Formula	Symmetry	System	Theory	Remark	Result
La$_{2}$PBr$_{2}$	P$\bar{3}$m1	r2SCAN structure	LAK	without dispersion, so weakly bound layers or chains may lie too far apart	product ρλ of resistivity and mean free path (constant mean free path, along a) 23.1 ×10⁻¹⁶ Ω m²; product ρλ of resistivity and mean free path (constant mean free path, along c) 2440 ×10⁻¹⁶ Ω m²; product ρλ of resistivity and mean free path (constant mean free path, from the conductivity's mean over directions) 34.5 ×10⁻¹⁶ Ω m²
LaAlSi$_{2}$	P$\bar{3}$m1	r2SCAN structure	r2SCAN with spin–orbit coupling	-	product ρλ of resistivity and mean free path (constant mean free path, along a) 16.9 ×10⁻¹⁶ Ω m²; product ρλ of resistivity and mean free path (constant mean free path, along c) 138 ×10⁻¹⁶ Ω m²; product ρλ of resistivity and mean free path (constant mean free path, from the conductivity's mean over directions) 23.9 ×10⁻¹⁶ Ω m²
CsCl-type ZrOs	-	r2SCAN structure	PBEsol	-	product ρλ of resistivity and mean free path (constant mean free path) 17.8 ×10⁻¹⁶ Ω m²
Sr$_{3}$Ge$_{2}$N$_{2}$	P2$_{1}$/m	r2SCAN structure, axes b < a < c	PBEsol	-	product ρλ of resistivity and mean free path (constant mean free path, from the conductivity's mean over directions) 50.7 ×10⁻¹⁶ Ω m²
KNb$_{4}$O$_{6}$	P4/mmm	r2SCAN structure	PBEsol	-	product ρλ of resistivity and mean free path (constant mean free path, along a) 18.1 ×10⁻¹⁶ Ω m²; product ρλ of resistivity and mean free path (constant mean free path, along c) 18.0 ×10⁻¹⁶ Ω m²; product ρλ of resistivity and mean free path (constant mean free path, from the conductivity's mean over directions) 18.1 ×10⁻¹⁶ Ω m²
rutile-type TaO$_{2}$	-	r2SCAN structure	r²SCAN	the lattice has imaginary phonons at 295 K in one or more functionals	product ρλ of resistivity and mean free path (constant mean free path, along a) 22.6 ×10⁻¹⁶ Ω m²; product ρλ of resistivity and mean free path (constant mean free path, along c) 6.36 ×10⁻¹⁶ Ω m²; product ρλ of resistivity and mean free path (constant mean free path, from the conductivity's mean over directions) 12.2 ×10⁻¹⁶ Ω m²
WAs$_{2}$	C2/m	r2SCAN structure, axes b < c < a	PBEsol	-	product ρλ of resistivity and mean free path (constant mean free path, from the conductivity's mean over directions) 21.8 ×10⁻¹⁶ Ω m²
MgZr2	R-3m	r2SCAN structure	HSE06	-	product ρλ of resistivity and mean free path (constant mean free path, along a) 14.9 ×10⁻¹⁶ Ω m²; product ρλ of resistivity and mean free path (constant mean free path, along c) 122 ×10⁻¹⁶ Ω m²; product ρλ of resistivity and mean free path (constant mean free path, from the conductivity's mean over directions) 21.1 ×10⁻¹⁶ Ω m²
gamma-MoC	-	r2SCAN structure	HSE06	-	product ρλ of resistivity and mean free path (constant mean free path, along a) 18.5 ×10⁻¹⁶ Ω m²; product ρλ of resistivity and mean free path (constant mean free path, along c) 23.8 ×10⁻¹⁶ Ω m²; product ρλ of resistivity and mean free path (constant mean free path, from the conductivity's mean over directions) 20.0 ×10⁻¹⁶ Ω m²
CsCl-type LiAg	Pm-3m	-	LAK	not checked against measurements	product ρλ of resistivity and mean free path (constant mean free path) 9.51 ×10⁻¹⁶ Ω m²
D019 Al$_{3}$Y	-	r2SCAN structure	LAK	-	product ρλ of resistivity and mean free path (constant mean free path, along a) 25.6 ×10⁻¹⁶ Ω m²; product ρλ of resistivity and mean free path (constant mean free path, along c) 11.0 ×10⁻¹⁶ Ω m²; product ρλ of resistivity and mean free path (constant mean free path, from the conductivity's mean over directions) 17.8 ×10⁻¹⁶ Ω m²
cubic NiP$_{2}$	-	r2SCAN structure	PBEsol	it has a gap, or nearly one, in some functional, so may be no metal	product ρλ of resistivity and mean free path (constant mean free path) 87.5 ×10⁻¹⁶ Ω m²